HSE06 hybrid DFT run on amorphous Si92La8 oxide (remark: a learned potential made the glass) finished: theoretical gap with tail states = 6.140 eV
r²SCAN+rVV10 run on amorphous Hf84Si16 oxynitride with 33% N (remark: a learned potential made the glass) finished: gravimetric density = 8.843 g/cm³, elastic modulus (E) = 152.096 GPa, avg. CN of cations = 5.739, average nearest-neighbor bond length = 2.078 Å, formation energy E_f = -2.896 eV atom⁻¹
r2SCAN meta-GGA run on amorphous Si–Y–Mg–O (22.1 at.% Si, 8.5 at.% Y, 6.3 at.% Mg and 63.2 at.% O) (remark: a learned potential made the glass) finished: theoretical gap with tail states = 4.945 eV
r²SCAN with HSE06's shift run on amorphous GeSiTeSe (atomic ratio Ge:Si:Te:Se = 25:26:25:24) (remark: a learned potential made the glass; this method failed a lab check: Tauc gap, between like materials) finished: theoretical Tauc gap = 1.078 eV